Computed values

When an unsupported (001) nanosheet comprising 6 cationic layers of antipolar Pbca-ZrO2 (indexed with a = 10.1 Å, b = 5.3 Å, c = 5.1 Å, no adsorbates, Sr-doped in the second cation layer, 1 Sr on Zr sites and 1 O vacancy per 53 Å² cell) is calculated with r2SCAN on r2SCAN+rVV10 geometries (remark: not checked against measurements; includes a lasting rearrangement of the host), the solution energy relative to rock-salt SrO and monoclinic ZrO2 is -0.382 eV per Sr and the E_vac offset change vs. undoped film (dopant-side face − far face) is 1.96 eV.